Computed values

crystal & symmetry & system & theory & remark & result \\
\hline
amorphous Al$_2$O$_3$ with 7.2×10¹⁴ OH/cm² & - & reaction CH3O3S* + H2 → MeSO3H + H* at a full inhibitor layer of methanesulfonic acid (bound by MeSO3H + OH* → CH3SO3* + H2O; 3.6 per nm²), slab cell with a surface area of 1.11 nm² & r2SCAN+rVV10 & one patch of a glass that a learned potential made; the reference surface relaxed to a lower form; the slab has a lower form & length of the new H-Al bond in the product 1.60 angstrom \\
one extra H2O molecule (intact or dissociated into two OH groups) in amorphous In-Ga-Zn-O (In:Ga:Zn = 3:1:2) & - & at a site beside a void where it rests at charge 0 as two hydroxyls, with O bonded to In at 2.19 Å, In at 2.21 Å, In at 2.27 Å, and O bonded to Zn at 2.03 Å, In at 2.10 Å & HSE06 & a learned potential made the glass; not checked against measurements, and a related check on crystals missed; one site in one model; includes a lasting rearrangement of the glass & reaction energy for dissociation of the molecule into two hydroxyls -1.21 eV \\
wurtzite Al$_{0.67}$Sc$_{0.33}$N:Be (6.25% of cation sites) with compensating N vacancies (2.08% of N sites) & - & zero pressure, one Al$_{29}$Sc$_{16}$Be$_3$N$_{47}$ SQS, single-domain state & r2SCAN+rVV10 & - & frozen-ion piezoelectric constant e33 -0.49 C/m²; internal-strain contribution to the piezoelectric constant e33 3.06 C/m²; frozen-ion elastic constant C33 360 GPa \\
Pt(111)/wz-Al$_{0.67}$Sc$_{0.33}$N(0001)/Pt(111) heterostructure under short-circuit conditions & - & 8 cation planes thick, ordered alloy with zigzag chains of the rarer cation, at -1% biaxial strain, fcc Pt strained to fit the film, abrupt single-domain model & r2SCAN+rVV10 & not checked against measurements & internal electric field along the film normal (positive along the polarization) 2.0 MV/cm \\
BCl$_2$ adsorbed on the Rh (211) facet & - & - & RPBE//rev-vdW-DF2 & the same calculation in rev-vdW-DF2 missed its lab check; some starts fell apart, so it may be short-lived & formation energy E$_f$ with respect to gaseous HCl, BH$_3$ and H$_2$ -2.25 eV \\
AlH$_2$Cl adsorbed on the Mo (110) facet & - & - & rev-vdW-DF2 & some starts fell apart, so it may be short-lived & ZPE change on adsorption 0.04 eV; total net Bader charge summed over the adsorbate atoms -0.28 e; ΔΦ upon adsorption (1 adsorbate per 1.12 nm²) 0.46 eV; top harmonic vibrational frequency of the adsorbed species 1486 cm-1 \\
clean (110) surface of RuAl & - & surface Al atom (bonded to 6 Ru and 3 Al, and to C and S of the adsorbate; 0.2 Å below the adsorbate-free surface's top heavy atom) beside reacted thiophene (rearranged), adsorption density 1.00 nm⁻² & PBEsol ΔSCF on r2SCAN+rVV10 geometries & its lab check passed, but had no case like this; its calibration, in a metal, may not carry over; other products may be lower & Al 2p3/2 binding energy (referenced to the Fermi level, calibrated to one measured line) 72.18 eV \\
electron-induced dipolar dissociation of gaseous CrCl$_3$ into Cl⁻ and CrCl$_2$⁺ & - & - & B2GP-PLYP-D3(BJ)//ωB97X-D3(BJ) & not checked against measurements & 0 K thermochemical threshold energy 9.01 eV \\
hydroxylated monoclinic HfO$_2$(-111) surface (2.3 terminal OH/nm², 2.3 bridging OH/nm²) & - & surface Hf atom (bonded to 6 O, and to F of the adsorbate; 1.5 Å below the adsorbate-free surface's top heavy atom; one of 3 alike) beside the adsorbed product of the step O-H* + MoF6 → O-MoF5* + HF, adsorption density 0.76 nm⁻² & HSE06 ΔSCF on r2SCAN+rVV10 geometries & its lab check passed, but had no case like this; its calibration, in a metal, may not carry over; the product may have lower forms; less sure for a transition metal in a compound & E$_B$(Hf 4f7/2) (adsorbate-free surface E$_{vac}$ = 0, calibrated to one experimental line) 21.68 eV \\
gas-phase ion-pair formation e⁻ + Mo(O)Et → MoO⁻ + C2H5⁺ + e⁻ & - & - & B2GP-PLYP-D3(BJ)//ωB97X-D3(BJ) & not checked against measurements; a ground state's spin is unsure & 0 K thermochemical threshold energy 9.78 eV \\
clean ruthenium (0001) surface & - & bis(ethylcyclopentadienyl)ruthenium adsorbed on a full inhibitor layer of 1,2,4-triazole (bound by triazole → C2H3N3*; 3.8 per nm²), slab cell with a surface area of 1.57 nm² & r2SCAN+rVV10 & not checked against measurements & adsorption energy for molecular (undissociated) adsorption, negative if favourable -0.89 eV \\
aqueous cleavage of the Si-Si bond of SiH(OSiH3)2-SiH3 (a cluster model of silicon's native oxide) by HF & - & 3 additional explicit H₂O, etchant at 1 mol L⁻¹, associative reaction path & ωB97M-V/C-PCM//B3LYP-D4 & this method missed its lab check & ΔG‡ at 25 °C (maximum rise in G from the reactants or any prior minimum) 104.9 kJ/mol; log10 of the Eyring rate constant per bond (s⁻¹) at 25 °C and 1 M etchant -5.6 \\
gaseous BCl3(thf) & - & name: trichloro(tetrahydrofuran)boron & ωB97M-V//ωB97X-D3(BJ) & - & ΔE for cation relaxation from the neutral equilibrium structure -0.57 eV \\
cobalt & P6$_3$/mmc, no. 194 & B–vacancy complex, FM, B coordinated by 12 Co & RPBE & - & partial charge on boron from Bader analysis -0.44 e; QTAIM atomic basin volume of B 10.1 Å^3; B magnetic moment 0.12 μB; total magnetic moment change ΔM with respect to the pristine host -2.4 μB \\
carbon & Fd-3m, no. 227 & tensile axis ∥ [210], all other σ$_{ij}$ = 0 & r²SCAN & - & true stress in tension at 15% strain 114.0 GPa; true stress in tension at 17.5% strain 121.9 GPa \\
elementary step Al(CH$_3$)$_3$* + ScI$_3$* → Al(CH$_3$)$_3$I* + ScI$_2$* on Al/Sc-terminated Al$_3$Sc(111) & - & - & rev-vdW-DF2 & this method puts whole depositions too far uphill; an adsorbate has partly split & reaction energy with each species adsorbed separately 1.01 eV \\